- LiSb2 (space group Pa-3): PET-OMAD-S (machine-learned potential) (remark: without LO-TO splitting) highest zone-center phonon frequency 425 cm-1
- TeO3 (space group R-3c), at 10 GPa: PET-MAD-S 1.6 (machine-learned potential) (remark: without LO-TO splitting) highest zone-center phonon frequency 876 cm-1